{"formula": "lead tantalum sulfide (PbTaS2)", "sg": "P63/mmc", "xc": "r2SCAN", "root-mean-square Fermi velocity [10⁵ m/s]": 7.44, "plasma frequency along a [eV]": 5.14, "plasma frequency along b [eV]": 5.14, "plasma frequency along c [eV]": 2.69}
{"formula": "manganese bromide (MnBr4)", "sg": "C2/c", "xc": "r²SCAN+U+rVV10", "energy of formation [eV per atom]": -0.59}
{"formula": "V4O7", "sg": "P-1", "xc": "r²SCAN+U with independent particles and r²SCAN+U's gap", "spread of the onset of absorption between polarisations [eV]": 0.17, "electronic permittivity by independent particles": 11.36, "absorption coefficient at 589 nm [per μm]": 13.77, "limiting solar efficiency of a film 30 nm thick [%]": 1.64}
{"formula": "intermetallic V4CrOs", "sg": "Cmmm", "xc": "r2SCAN", "volume [Å³ per atom]": 12.9}
{"formula": "intermetallic Ta2Ru3Pd3", "sg": "Pmmm", "xc": "PBEsol", "shear modulus [GPa]": 142, "Young's modulus [GPa]": 363}
{"formula": "akermanite MgCa2Si2O7", "xc": "at 0 K, r²SCAN", "largest clamped Pockels coefficient r [pm/V]": 0.06, "largest clamped n³r over the permittivity along the field [pm/V]": 0.02, "clamped n³r in the best direction [pm/V]": 0.272}
{"formula": "GeSiS4", "sg": "I-4", "xc": "r²SCAN's bands fitted to HSE06's (with spin-orbit coupling)", "band gap of the bands used, in HSE06 with spin-orbit coupling [eV]": 3.47}
{"formula": "Cu3SiO5", "sg": "C2/m", "xc": "r²SCAN+U", "largest atomic moment [μB]": 0.73, "magnetisation [T]": 0.00, "lead of parallel spins over the best other order [meV per magnetic atom]": -7}
{"formula": "antifluorite K2O", "xc": "r2SCAN", "shear modulus [GPa]": 15, "Young's modulus [GPa]": 39}
{"formula": "magnesium titanium nitride (MgTi2N3)", "sg": "Immm", "xc": "r2SCAN", "volume [Å³ per atom]": 9.6}
{"formula": "intermetallic MoPd7", "sg": "I4/mmm", "xc": "r2SCAN", "shear modulus [GPa]": 77, "Young's modulus [GPa]": 204}
{"formula": "kawazulite (Bi2Te2Se)", "measured": "band gap 0.3 eV", "xc": "HSE06", "theoretical least direct gap [eV]": 0.71}
{"formula": "La2FeGaO6", "sg": "P21/c", "xc": "r²SCAN+U", "largest atomic moment [μB]": 3.99, "magnetisation [T]": 0.00, "lead of parallel spins over the best other order [meV per magnetic atom]": -21}
{"formula": "magnesium beryllium lead arsenide (MgBePb2As4)", "sg": "I-4", "xc": "r²SCAN+rVV10", "free path beyond which half of the heat is carried at 300 K by the Boltzmann equation in r2SCAN [nm]": 249.4, "share of the heat-carrying phonons' scattering that is by four-phonon collisions at 300 K by the Boltzmann equation in r2SCAN [%]": 11.7}
{"formula": "TbS", "sg": "Fm-3m", "xc": "r²SCAN, with independent particles", "film's extinction coefficient k at 365 nm": 0.48, "film's refractive index n at 365 nm": 1.16}
{"formula": "manganese zinc antimonide (MnZnSb)", "sg": "P21/m", "xc": "r2SCAN", "net moment [μB per atom]": 0.00}